Simulation summary

According to DFT-r2SCAN, a (11-20)-oriented InMnGaF6 surface (No. 149) (10.9 Å film) has an EA of 2.78 eV. According to DFT-PBEsol, the (10-11) face of tin(II) bromide (SnBr2) (No. 176) (8.1 Å film) has an EA of 3.48 eV. According to DFT-PBEsol, a (010)-oriented Lu2ZrO5 surface (No. 63) (10.9 Å film) has an EA of 3.26 eV. At the vdW-DF2 level, a (11-20)-oriented BeHgZn2S4 surface (No. 160) (3.8 Å film) shows an EA of 4.20 eV. At the sX-LDA level, the (001) face of ytterbium(II) bromide (YbBr2) (No. 58) (10.6 Å film) (remark: 4f levels left out) shows an EA of 2.40 eV. At the DFT (LDA) level, a (100)-oriented Sr5S4Se surface (No. 12) (6.1 Å film) shows an EA of 2.53 eV. At the PBEsol+D3 level, a (11-20)-oriented In3Ga2P4Sb surface (No. 160) (4.1 Å film) shows an EA of 3.64 eV. At the DFT (LDA) level, a (110)-oriented In3As2Sb surface (No. 36) (4.3 Å film) shows an EA of 3.57 eV. According to r2SCAN+SOC, a (11-20)-oriented CdZn3S2Te2 surface (No. 156) (10.3 Å film) has an EA of 3.70 eV. At the DFT-HSE06 level, a (10-10)-oriented AlTiSiN surface (No. 186) (4.9 Å film) (remark: doubtful: this k-mesh is coarse for a metal) shows an EA of 3.67 eV. At the DFT-PBEsol level, a (10-11)-oriented CaZn2Sb2 surface (No. 164) (6.8 Å film) shows an EA of 3.81 eV. At the DFT-r2SCAN level, the (010) face of magnesium ditelluride (MgTe2) (No. 58) (14.1 Å film) shows an EA of 3.99 eV.